Simulation summary

When Zr2GaC in R3m is calculated with r2SCAN+SOC, the atomic volume is 17 Å³/atom. When ZnAsSe2S in P-1 is calculated with HSE06+D3(BJ), the lowest optical phonon frequency at Γ (imaginary shown as negative) is 44.98 cm⁻¹. We ran GGA-PBEsol on AgAlC4N4 in P-43m and found that its ε(0) is 3. We ran r²SCAN on NiZnAs in P4/nmm and found that its ρ × λ parallel to the c axis is 13.22 10⁻¹⁶ Ω m². When FePO in P21/c is calculated with r²SCAN (remark: without LO-TO splitting), the ω_max(Γ) is 687 cm⁻¹. We ran optPBE-vdW on PbCd5S6 in R3 and found that its ΔH_f is -0.7 eV atom⁻¹. We ran r²SCAN on Cd5HgSe4Te2 in P3m1 (uniaxially strained by +3% along [11-20]) and found that its lowest optical phonon frequency at Γ (imaginary shown as negative) is 16.43 cm⁻¹. We ran r2SCAN-L on HgBeZn2S2Se2 in P2 and found that its atomic volume is 21 Å³/atom. When ScInAl2N4 in P-4m2 (at 5 GPa) is calculated with r²SCAN, the atomic volume is 12 Å³/atom. We ran GGA-PBEsol on KRbZnSe2 in Ima2 and found that its conduction-band effective mass is 0.23 m₀. We ran Stillinger-Weber (force field) on Cd2Hg2ZnSe5 in R3m ((10-10) biaxial strain, ε = -1.2%) (remark: without LO-TO splitting) and found that its ω_max(Γ) is 315 cm⁻¹. We ran r²SCAN on MgHgZnS3 in Cm and found that its atomic volume is 23 Å³/atom. We ran PET-MAD-S 1.6 (machine-learned potential) on Zn4STe3 in I-42m and found that its C44 is 35.39 GPa, its Poisson's ratio (Voigt–Reuss–Hill average) is 0.286, its longitudinal wave velocity of the polycrystalline aggregate is 4.007 km/s, its transverse acoustic velocity v_T in polycrystalline form is 2.194 km/s and its elastic Debye temperature θ_D is 245.8 K. When TiCuZnAl in F-43m (on the lattice of TiPdZnAl) is calculated with r²SCAN, the electronic density of states near the Fermi level (within about 0.2 eV) is 0.489 states/eV per atom, the Fermi velocity averaged over the Fermi surface is 3.658 10⁵ m/s, the orientationally averaged unscreened plasma frequency is 3.842 eV and the ρ × λ (directional average) is 15.60 10⁻¹⁶ Ω m². We ran r2SCAN+D4 on Li2MgZnN2 in R3m and found that its ε(0) is 12. When CsRb2KH4 in P4/mmm (under biaxial strain of -4.5% in the (001) plane, other dimensions fixed) is calculated with r²SCAN (remark: without LO-TO splitting), the ω_max(Γ) is 761 cm⁻¹. When LuAgO in P4/nmm is calculated with GGA-PBEsol, the ΔH_f is -2.0 eV atom⁻¹. When Ta2Nb2AsBi3 in Pmm2 is calculated with HSEsol, the calculated electronic band gap is 0.0 eV. We ran r2SCAN+rVV10 on WCo3Al2 in P4/mmm ((001) biaxial strain, ε = +0.75%) and found that its electronic density of states near the Fermi level (within about 0.2 eV) is 0.411 states/eV per atom, its energy relative to the unstrained structure is 1.847 meV/atom and its average in-plane normal stress (+ tensile, − compressive) is 3.243 GPa. When SnCd2Zn2Te5 in R3m is calculated with PET-OMat-S (machine-learned potential) (remark: without LO-TO splitting), the ω_max(Γ) is 166 cm⁻¹. When tetra-auricupride (AuCu) is calculated with r²SCAN, the lowest optical phonon frequency at Γ (imaginary shown as negative) is 135.7 cm⁻¹. When Ag5Cu in P4/mmm is calculated with r²SCAN, the resistivity ρ at 300 K is 2 micro-ohm cm. We ran r2SCAN+D3(BJ)-ATM on ZnGaAsS in R3m and found that its atomic volume is 21 Å³/atom. We ran SCAN+rVV10 on Li4BaSb2 in R-3m and found that its harmonic average of the effective mass of holes over crystal directions is 0.352 m₀.